DFT results

Within r2SCAN+rVV10, As substituting for Te (site 1 of 6) in TiMo3S2Te6 (P3m1) (1 in 24) is found to have an energy of substitution of 0.64 eV.